Simulation summary

r2SCAN run on NH₄PdCl₃ (#115) finished: valence-band separation E_v1 − E_v2 within the VBM spin channel = 0.01 eV
r2SCAN run on NiLaAs₂ (#63) finished: average interband ε₂ between 800 and 2500 nm = 24
r2SCAN run on YAu2Zn2 (I4/mmm) finished: absorptive part of the interband relative permittivity at 3 eV = 10, absorptive part of the interband relative permittivity at 5 eV = 5.9
r2SCAN run on AgMg₃ (#185) finished: resistivity × MFP, worst axis = 17.0 ×10⁻¹⁶ Ω m²
r2SCAN+rVV10 shifted to the HSE06 gap run on ReAg₂Br₆ (#148) finished: index of refraction at 589 nm for light polarized perpendicular to the c-axis = 2.56, n (E ∥ c, λ = 589 nm) = 2.35
r2SCAN+rVV10 run on TlKRb₂Cl₄ (#10) finished: Tl 6p PDOS per atom integrated over occupied states = 0.8, Cl 3p PDOS per atom integrated over occupied states = 5.7, mean energy of the filled chlorine 3p states measured from the valence band edge = -1.41 eV
r2SCAN+rVV10 run on Y4PtTeSe2 (P2/m) finished: plasma frequency ω_p = 2.71 eV, rms Fermi velocity ⟨v_F²⟩^(1/2) = 3.62 ×10⁵ m/s, product of electrical resistivity ρ and carrier mean free path λ = 25.9 ×10⁻¹⁶ Ω m², min. plasma freq. = 2.37 eV, largest principal value of ω_p = 3.06 eV, ρ × λ (best axis) = 20.7 ×10⁻¹⁶ Ω m²
r2SCAN+U run on PbCrReO6 (P312) finished: total magnetic moment per atom = 0.00 μ_B/atom
r2SCAN run on ZrFe6Ga6 (Immm) finished: magnetic moment at the Zr site = -0.16 μB
r2SCAN run on SnInZr₄ (#124) finished: Zr 4d PDOS at E_F (states/eV/Zr atom) = 0.83, In 5s PDOS at E_F (states/eV/In atom) = 0.013, In 5p PDOS at E_F (states/eV/In atom) = 0.34, Sn 5s PDOS at E_F (states/eV/Sn atom) = 0.008, Sn 5p PDOS at E_F (states/eV/Sn atom) = 0.14
r2SCAN run on MgY₂BaO₅ (#71) finished: E_hull = 21 meV/atom, cohesive energy of the solid = 6.34 eV atom⁻¹, mass density = 5.63 g/cm^3
r2SCAN run on Cu₂YSr (#38) finished: electric field gradient V_zz at Sr = 4.12 ×10²¹ V/m², η_Q(Sr) = 0.63, Sr quadrupolar coupling constant C_Q (absolute value) = 30.4 MHz, highest-frequency Sr NQR line = 4.90 MHz, electric field gradient V_zz at Y = 4.26 ×10²¹ V/m², η_Q(Y) = 0.69
r2SCAN+U run on Ca2CrO3(PO4) (Cm) finished: calculated band gap = 0.61 eV
r2SCAN+rVV10 run on CsSn2Br5 (I4/mcm) finished: hydrostatic pressure coefficient of the energy gap = -92.0 meV/GPa, calculated bandgap volume deformation potential α_V = 1.28 eV, calculated slope of the minimum direct gap vs. ln(V/V_0) = 0.60 eV, B = 13.9 GPa
r2SCAN run on InAuV₄C₂ (#187) finished: N(E_F) with SOC = 0.55 per eV per atom
r2SCAN+U run on VHP₂O₇ (#4) finished: T_C = 3.3 K, MFA critical temperature T_c = 4.3 K, paramagnetic Curie temperature θ_p = 4.3 K, spin wave (SW) bandwidth W_SW = 2.2 meV, spin wave stiffness D = 5.7 meV Å², A_ex = 0.04 pJ/m
r2SCAN+rVV10 shifted to the HSE06 gap run on AsOCl (P21/c) finished: static index of refraction (electronic only) = 1.95, optical permittivity ε_opt = 3.80, refractive index n (λ = 589 nm) = 2.02, optical anisotropy Δn in the long-wavelength limit = 0.411, Δn(589 nm) = 0.506, Abbe number (ν_d) = 17
r2SCAN run on SrNiRuP2 (I-4m2) finished: magnetic moment at the Ni site = 0.28 μB, magnetic moment at the Ru site = 0.19 μB
r2SCAN+U run on WTiZn₂O₆ (#146) finished: elastic constant C15 = -16.2 GPa
r2SCAN run on Rh₂LaCa (#225) finished: absorption cross section per unit volume of a small sphere in water from 400 to 700 nm = 21 μm²/μm³, absorption cross section per unit volume of a small sphere in water from 700 to 1350 nm = 6.5 μm²/μm³
r2SCAN run on Zn₅Sr (#191) finished: L* = 84, CIELAB a* = -3, CIELAB b* (+ yellow, − blue) = -3, chroma C* = 4
r2SCAN run on Y₄N₂S₃ (#12) finished: bulk elastic modulus = 85 GPa
r2SCAN run on ReTb₂C₂ (#62) finished: mean atoms-in-molecules (AIM) charge on Tb = 1.60 e, mean atoms-in-molecules (AIM) charge on Re = 0.11 e, mean atoms-in-molecules (AIM) charge on C = -1.66 e
r2SCAN run on Sn₂Zr₆P (#189) finished: d_NN(Zr–P) = 2.66 angstrom, d_NN(Zr–Sn) = 2.95 angstrom
r2SCAN run on AuV₂C (#166) finished: d_NN(V–C) = 2.00 angstrom, d_NN(V–Au) = 2.82 angstrom
r2SCAN run on PdNi₃Ti₂HfAs₄ (#6) finished: N(E_F) with SOC = 0.18 per eV per atom
r2SCAN+U shifted to the HSE06 gap run on Mg₃Mn₅O₁₆B₄ (#1) finished: calculated excess of the optical onset over the energy gap = 0.01 eV, direct absorption edge (α = 10 μm⁻¹) = 2.35 eV, 589 nm absorption coefficient due to k-conserving transitions = 0.00 per μm, ideal solar conversion efficiency of a 0.5 micron thick PV cell without phonon-assisted absorption = 16.4 %
r2SCAN run on UEuO₄ (#166) finished: formation energy per atom = -3.56 eV atom⁻¹
r2SCAN+U+rVV10 run on Mn2I3Cl (C2/m) finished: size of the spin moment per manganese atom with spin-orbit interaction included = 4.50 μB
r2SCAN run on Sr2AuZn3Sn4 (P-4m2) finished: Sr 4d PDOS at E_F (states/eV/Sr atom) = 0.24, Au 5d PDOS at E_F (states/eV/Au atom) = 0.11, Zn 3d PDOS at E_F (states/eV/Zn atom) = 0.009, Sn 5s PDOS at E_F (states/eV/Sn atom) = 0.031, Sn 5p PDOS at E_F (states/eV/Sn atom) = 0.41
r2SCAN run on Ag₂RhLa (#139) finished: DOS at the Fermi level = 0.21 per eV per atom
r2SCAN run on Sr₃LiSbO₆ (#167) finished: shear elastic modulus = 53.5 GPa, elastic modulus (E) = 136 GPa, Poisson's ratio ν = 0.27, mass density = 5.23 g/cm^3, B = 98.9 GPa, universal anisotropic index = 0.23